When In₂SbSe [P4/mmm] is calculated with r²SCAN, the ΔE_f is -0.36 eV atom⁻¹.
We ran r²SCAN on Hg3ZnS2Te2 [Pmm2] and found that its ΔE_f is -0.31 eV atom⁻¹.
When Ni3Ga2Al [P4/mmm] is calculated with r2SCAN-L, the ΔE_f is -0.45 eV atom⁻¹.
We ran LDA on AlZnSc₂ [P4/mmm] (remark: doubtful: it includes the strain energy of another functional's geometry) and found that its ΔE_f is -0.42 eV atom⁻¹.
We ran PBEsol on In₄SiGe₃O₁₄ [R3̄m] and found that its ΔE_f is -1.85 eV atom⁻¹.
When Ru₂SrAs₂ [I4/mmm] is calculated with AM05, the ΔE_f is -0.64 eV atom⁻¹.
We ran mBEEF on Be₄NaAs₃ [R3̄m] and found that its ΔE_f is -0.29 eV atom⁻¹.
We ran PBEsol on Al2NP [P3m1] and found that its ΔE_f is -0.73 eV atom⁻¹.
We ran RPA@PBEsol on Cu₂PtMn [I4/mmm] (remark: doubtful: it includes the strain energy of another functional's geometry) and found that its ΔE_f is -0.27 eV atom⁻¹.
When AlCa₂Si [Amm2] is calculated with PBEsol, the ΔE_f is -0.43 eV atom⁻¹.
When Cr₄La₄SeS [C2/m] is calculated with rev-vdW-DF2 (remark: not the ground state; doubtful: it includes the strain energy of another functional's geometry), the ΔE_f is -0.48 eV atom⁻¹.
When Ni₈PdCo₃ [C2/m] is calculated with HSE06 (remark: doubtful: the cell isn't fully relaxed), the ΔE_f is -0.18 eV atom⁻¹.
When Sc2AlGa [P4/mmm] is calculated with SG4, the ΔE_f is -0.55 eV atom⁻¹.
When PdAgP [F4̄3m] is calculated with PBEsol, the ΔE_f is -0.08 eV atom⁻¹.
We ran HSE06 on Bi₄GaIn₃ [I4̄2m] (remark: doubtful: it includes the strain energy of another functional's geometry) and found that its ΔE_f is -0.06 eV atom⁻¹.
We ran HSE06 on ZnPt₃Ag₂ [P4/mmm] and found that its ΔE_f is -0.26 eV atom⁻¹.